Computed values

Calculations on orthorhombic Sc5In6 (Immm) with r2SCAN yield a saturation magnetization of 0.056 T and a spin polarisation at the Fermi level of 17 %.

With r2SCAN, we obtain for trigonal Sr3MgRh2O9 (P-3m1) an avg. Bader vol. (Sr) of 15.8 Å^3, an avg. Bader vol. (Mg) of 4.3 Å^3, an avg. Bader vol. (Rh) of 9.7 Å^3 and an avg. Bader vol. (O) of 12.3 Å^3.

With r2SCAN+rVV10, we obtain for monoclinic Rb3Pm2TmSe6 (C2/m) a Tm–Se nearest-neighbor distance of 2.85 Å, a Pm–Se nearest-neighbor distance of 2.95 Å and a Rb–Se nearest-neighbor distance of 3.39 Å.

Calculations on orthorhombic Pt3As2 (Ibam) with r2SCAN yield a formation enthalpy of -0.31 eV atom⁻¹.

Calculations on orthorhombic Y5BiSb4 (Immm) with r2SCAN+rVV10 yield a real part of the dielectric constant at a wavelength of 633 nm of 8.5 and an imaginary permittivity ε″ at 633 nm of 12.

With r2SCAN, we obtain for tetragonal MnRh6Cu (P4/mmm) a maximum ρλ over the transport axes of 8.00 ×10⁻¹⁶ Ω m².

With r2SCAN, we obtain for AgBSe2 (C2/c) a conduction-band effective mass at 7° from the c axis of 0.28 m_e, an electron effective mass at 7° from the normal to the bc plane of 0.67 m_e and an electron m* (∥ b) of 0.75 m_e.

Calculations on monoclinic Ba8PdAg2Au (P2/m) with r2SCAN yield a mean Bader effective charge QB of Ba of 0.89 e, a mean Bader effective charge QB of Pd of -1.89 e, a mean Bader effective charge QB of Ag of -1.68 e and a mean Bader effective charge QB of Au of -1.85 e.